We ran PET-OMat-S (machine-learned potential) on Nb at the Pt position (NbPt) (site 4 of 4) in Pt₄S₃Se₅ (space group P3m1, #156) (site fraction 1/12) (remark: doubtful: it includes the strain energy of another functional's geometry) and found that its substitution energy is -0.52 eV.

We ran LDA on Bi substituting for Pb in rock-salt PbTe (space group Fm-3m) (1 in 16) (remark: doubtful: it includes the strain energy of another functional's geometry) and found that its substitution energy is 0.69 eV.

When Ga at the Zn position (GaZn) in rock-salt ZnO (site fraction 1/16) is calculated with PET-OMAD-S (machine-learned potential), the substitution energy is -0.11 eV.

When vanadium at the Ti position (site 1 of 2) in HfWTi₂O₈ (space group Pmm2, #25) (site fraction 1/4) is calculated with r²SCAN (remark: doubtful: it includes the strain energy of another functional's geometry), the substitution energy is 1.81 eV.

When Ga at the Si position (GaSi) (site 4 of 5) in Ge₇Si₅ (space group P3m1, #156) (site fraction 1/15) is calculated with PET-OMat-S (machine-learned potential), the substitution energy is 0.20 eV.

We ran PBEsol on N at the C position (NC) in Ti₄GaAlC₂ (space group P6̄m2, #187) (site fraction 1/8) and found that its substitution energy is -2.36 eV.

We ran r2SCAN+rVV10 on P substituting for O in Hf6O (space group P-31c) (1 in 6) (remark: doubtful: it includes the strain energy of another functional's geometry) and found that its substitution energy is 4.26 eV.

When Ga substituting for Al (next to 3 Ag and 9 Al) in CoAg2Al5 (space group P-3m1) (1 in 20) is calculated with PET-OMat-S (machine-learned potential), the substitution energy is 0.06 eV.

When Mg at the Zn position (MgZn) in TiZnGa₂ (space group P4/mmm, #123) (site fraction 1/8) is calculated with PBE, the substitution energy is 0.29 eV.

When Sb at the Pb position (SbPb) in PbCdSSe (space group R3m, #160) (site fraction 1/7) is calculated with PBE (remark: doubtful: it includes the strain energy of another functional's geometry), the substitution energy is 1.16 eV.

When P at the Te position (P_Te) (site 4 of 8) in VMo₃Te₈ (space group Pm, #6) (site fraction 1/16) is calculated with rVV10, the substitution energy is 0.30 eV.

We ran SevenNet-l3i5 (machine-learned potential) on Sb at the Si position (SbSi) (site 2 of 2) in HfZrSi₂O₈ (space group I4̄m2, #119) (site fraction 1/6) and found that its substitution energy is 6.42 eV.